According to GGA-PBEsol, the (11-20) surface of alpha-Fe2O3 in R-3c (4.7 Å film) has a net spin moment of 1.20 μB per atom. According to r2SCAN meta-GGA, RuTlTeO6 in P312 has a net spin moment of 0.14 μB per atom.